Simulation summary

rev-vdW-DF2 predicts that the reaction Sc(acac)3* → Sc(acac)2* + acac* on Al/Sc-terminated Al3Sc(111) (acac: acetylacetonate) (remark: DFT didn't follow the whole path) has a Sc-O distance in the transition state (breaking bond) of 3.33 Å, a magnitude of the transition state's imaginary frequency (rigid slab) of 48 cm-1, a net Bader charge on the adsorbate in the transition state of -2.63 e and a zero-point correction to the forward barrier of -0.02 eV.